DFT results

When the Lu-Sn compound LuSn$_{2}$ (space group Cmcm) (r2SCAN-relaxed structure, c < a < b) is calculated with r²SCAN + spin-orbit coupling + Boltzmann transport with a constant mean free path (remark: the same calculation in r2SCAN missed its lab check; the mean Hall coefficient's sign depends on the scattering that is assumed), the ordinary weak-field Hall coefficient at 295 K (negative if electron-like) (field along a) is 0.616 ×10⁻¹⁰ m³/C, the ordinary weak-field Hall coefficient at 295 K (negative if electron-like) (field along b) is -0.158 ×10⁻¹⁰ m³/C, the ordinary weak-field Hall coefficient at 295 K (negative if electron-like) (field along c) is -0.038 ×10⁻¹⁰ m³/C and the ordinary weak-field Hall coefficient at 295 K (negative if electron-like) (averaged over directions) is 0.140 ×10⁻¹⁰ m³/C.